DFT results

c-boron phosphide (110) surface, 11.3-Å-thick slab / DFT (PBE) / electron affinity 5.31 eV